First-principles data

Calculations on the (0001) surface of Zr5Sn3S (space group P63/mcm) (ending in ZrS (out of Zr2S) over Zr3Sn3) with DFT-r2SCAN yield a workfunction of 3.63 eV.
With DFT-r2SCAN, we obtain for Ca5MgIn4 (100) (space group P4/mmm, No. 123) (terminated by In (out of MgIn4) over 5 Ca) a workfunction of 3.29 eV.
With DFT-r2SCAN, we obtain for the (110) surface of cubic Laves phase LuAl2 (space group Fd-3m) (ending in Al over LuAl) a workfunction of 4.39 eV.
With DFT-r2SCAN, we obtain for ScPdGa (100) (space group Pnma, No. 62) (terminated by half a layer of Sc over Sc) a workfunction of 2.74 eV.
With DFT-r2SCAN, we obtain for the (001) surface of HfTaC2 (space group P4/mmm) (ending in HfC over TaC) a workfunction of 3.21 eV.
With DFT-r2SCAN, we obtain for SrPtGe (110) (space group P213, No. 198) (terminated by Sr over SrPtGe) a workfunction of 2.56 eV.
With DFT-r2SCAN, we obtain for Hf6FeGa2 (11-20) (space group P-62m, No. 189) (terminated by 2 Hf over FeGa2) a workfunction of 3.51 eV.
Calculations on the (001) surface of CuAgGa4 (space group P4/mmm) (ending in half a plane of Ag over 2 Ga) with DFT-r2SCAN yield a workfunction of 3.99 eV.
With DFT-r2SCAN, we obtain for Mn5SiB2 (110) (space group I4/mcm, No. 140) (terminated by 2 Mn over Mn2Si2) a workfunction of 4.30 eV.
Calculations on the (100) surface of YNiGa (space group Pnma) (ending in Ga over Ni) with DFT-r2SCAN yield a workfunction of 4.43 eV.
Calculations on the (10-11) surface of NbMn2 (space group P63/mmc) (ending in half a plane of Mn over 2 Mn) with DFT-r2SCAN yield a workfunction of 4.07 eV.
Calculations on the (11-21) surface of LaIr3Ge2 (space group P6/mmm) (ending in LaIr2Ge2 over Ir) with DFT-r2SCAN yield a workfunction of 4.18 eV.
Calculations on CaIrGe3 (001) (space group I4mm, No. 107) (terminated by half a layer of Ca over Ir) with DFT-r2SCAN yield a workfunction of 3.02 eV.
With r²SCAN+rVV10, we obtain for the (100) surface of Ba4InO (space group Cmcm) (ending in Ba4InO over Ba4InO) a workfunction of 2.45 eV.
With DFT-r2SCAN, we obtain for Mn2FeSi (100) (space group F-43m, No. 216) (terminated by MnSi over MnFe) a workfunction of 3.80 eV.
Calculations on β-FeP4 (010) (terminated by FeP2 over 2 P) with DFT-r2SCAN yield a workfunction of 5.14 eV.
With DFT-r2SCAN, we obtain for MnCoAl12 (011) (space group Amm2, No. 38) (terminated by Al over 2 Al, 2 Al, Al and Co) a workfunction of 4.44 eV.
With DFT-r2SCAN, we obtain for V3CrMn4 (001) (space group P4/mmm, No. 123) (terminated by Mn over V, Mn, V, Mn and V) a workfunction of 3.86 eV.
Calculations on Ce2WC2 (101) (space group P42/mnm, No. 136) (terminated by Ce over C) with DFT-r2SCAN yield a workfunction of 2.50 eV.
With DFT-r2SCAN, we obtain for CaCo2GeSi (101) (space group I4mm, No. 107) (terminated by Ca over Co) a workfunction of 2.50 eV.
With DFT-r2SCAN, we obtain for the (010) surface of CoAs2 (space group Pnnm) (ending in As over Co) a workfunction of 4.99 eV.
With r²SCAN+rVV10, we obtain for Sr4Bi3 (310) (space group I-43d, No. 220) (terminated by Sr over Bi) a workfunction of 3.34 eV.
With DFT-r2SCAN, we obtain for Sc5Pd4Si6 (100) (space group Immm, No. 71) (terminated by Sc5Pd4Si6 over Sc5Pd4Si6) a workfunction of 4.13 eV.
With DFT-r2SCAN, we obtain for Co6Si2B (10-10) (space group P-62m, No. 189) (terminated by Co over Si) a workfunction of 4.78 eV.